Computed values

r2SCAN gives Ba₃YFe₂O₈ (P3̄m1, no. 164) a mean Fe spin moment together with the spin it induces in its surroundings of 4.48 μ_B.

r2SCAN gives Zr₃PtS (Cmcm, no. 63) a worst-axis ρ_0λ of 20.3 ×10⁻¹⁶ Ω m².

r2SCAN predicts that BaMg₂Si₂ (P4/nmm, no. 129) has a n(Ba 5p) per atom summed over filled states of 6.0, an occupied Ba 5p band centre relative to E_F of -13.68 eV, a n(Si 3p) per atom summed over filled states of 4.0 and an occupied Si 3p band centre relative to E_F of -2.14 eV.

r2SCAN+rVV10 predicts that NaPbBiS₃ (P2₁/m, no. 11) has a conduction-band density-of-states effective mass of 0.54 m_0, a conduction band effective density of states N_c at 300 K of 1e+19 cm^-3, an energy offset of the second conduction band from the first of 0.22 eV, an effective mass (holes) of 1.1 m_0, a valence-band density-of-states effective mass of 1.5 m_0 and an effective density of states in the valence band at 300 K of 4.5e+19 cm^-3.

r2SCAN+rVV10 shifted to the HSE06 gap predicts that TlCaScBr₆ (P3̄1c, no. 163) has a refractive index in the long-wavelength limit of 1.90, an electronic dielectric constant of 3.61, an optical constant n at 589 nm of 1.96, a birefringence Δn at long wavelengths of 0.002, a birefringence (λ = 589 nm) of 0.000 and an Abbe number V_d of 20.

r2SCAN+U predicts that Ra3CoNb2O9 (P-3m1) has a mean atoms-in-molecules (AIM) charge on Ra of 1.63 e, a mean atoms-in-molecules (AIM) charge on Co of 1.43 e, a mean atoms-in-molecules (AIM) charge on Nb of 2.78 e and a mean atoms-in-molecules (AIM) charge on O of -1.32 e.

r2SCAN+rVV10 predicts that Cs₄CdCl₆ (R3̄c, no. 167) has an average Bader volume of Cs of 37.7 Å^3, an average Bader volume of Cd of 16.0 Å^3 and an average Bader volume of Cl of 33.7 Å^3.

HSE06 predicts that Ho(TeO₃)Cl (Pnma, no. 62) (remark: 4f levels left out) has a theoretical direct band gap of 5.36 eV, a theoretical electronic band gap E_g with SOC included of 5.26 eV and a theoretical lowest direct bandgap including spin-orbit interaction of 5.33 eV.

r2SCAN gives Rb₂Zn₃PuF₁₂ (R3̄m, no. 166) a net magnetization of 0.2 μB/atom.

r2SCAN gives Sc₆C₃Se₂ (C2/m, no. 12) an elastic modulus c11 of 210 GPa, an elastic modulus c12 of 59.6 GPa, an elastic modulus c13 of 51.1 GPa, an elastic modulus c22 of 214 GPa, an elastic modulus c23 of 51.2 GPa and an elastic modulus c33 of 174 GPa.

r2SCAN predicts that VNi₂Pt₅ (Pbam, no. 55) has a m(V) of -1.03 μ_B and a m(Ni) of 0.71 μ_B.

r2SCAN gives Rb₂Pd₃S₄ (Fddd, no. 70) a bulk/shear modulus ratio of 2.43, a longitudinal sound velocity of 2.99 km s⁻¹, a speed of sound (transverse waves) of 1.54 km s⁻¹, a Debye sound velocity v_D of 1.73 km s⁻¹, a θ_D of 176 K and a glass limit of κ_lat of 0.40 W m⁻¹ K⁻¹.

r2SCAN+rVV10 gives Cs₃Tl₃GeBr₈ (R3̄m, no. 166) an energy spacing of the two uppermost valence bands of 0.10 eV.

r2SCAN predicts that LaPt₄B (P6/mmm, no. 191) has a lightness in the CIE L*a*b* color space of 80, an a* (CIELAB colour) of -1, a b* (CIELAB color) of 3 and a CIE 1976 a,b chroma of 4.

r2SCAN gives Zn₃GaAl (C2/m, no. 12) an interband ε_2 at 0.5 eV of 127, an interband ε_2 at 0.75 eV of 119, an interband ε_2 at 1 eV of 106, an interband ε_2 at 1.25 eV of 80, an interband ε_2 at 1.5 eV of 56 and an interband ε_2 at 2 eV of 32.

r2SCAN predicts that Ni2RhIr3 (C2/c) has an average Bader volume of Ni of 10.0 Å^3, an average Bader volume of Rh of 13.3 Å^3 and an average Bader volume of Ir of 14.9 Å^3.

HSE06 gives RbNiAsBr6 (P312) a theoretical band gap E_g of 3.3 eV.

r2SCAN gives Ca2Rh3Bi (R-3m) a mean atoms-in-molecules (AIM) charge on Ca of 1.35 e, a mean atoms-in-molecules (AIM) charge on Rh of -0.84 e and a mean atoms-in-molecules (AIM) charge on Bi of -0.17 e.

r2SCAN gives La₂Au₄InGe₃ (P4̄m2, no. 115) a compression modulus of 95 GPa.

r2SCAN+rVV10 shifted to the HSE06 gap predicts that NaCeSeS (R3m, no. 160) has a photon energy at which the direct absorption coefficient reaches 1 μm⁻¹ of 2.94 eV, a theoretical optical absorption onset relative to E_g of 0.01 eV, a photon energy at which the direct absorption coefficient reaches 10 μm⁻¹ of 5.13 eV, an α_dir(589 nm) of 0.00 per μm and an ideal PCE at 0.5 μm absorber thickness (direct transitions only) of 4.7 %.

r2SCAN+rVV10 shifted to the HSE06 gap predicts that Ag₂ZnGeTe₄ (I4̄, no. 82) has a theoretical optical absorption onset relative to E_g of 0.14 eV, a photon energy at which the direct absorption coefficient reaches 10 μm⁻¹ of 1.68 eV, an α_dir(589 nm) of 35 per μm and an ideal PCE at 0.5 μm absorber thickness (direct transitions only) of 26.9 %.

HSE06 predicts that CsSF₅ (P2₁/m, no. 11) has a theoretical band gap E_g of 6.7 eV.

r2SCAN+U gives Na₃UO₄ (I4/mmm, no. 139) a net magnetization of 0.0 μB/atom.

r2SCAN+rVV10 gives Pd₂SbTe₂ (P6₃/mmc, no. 194) a wavelength at the reflectance minimum of 650 nm and a reflectance R(λ_dip) of 62 %.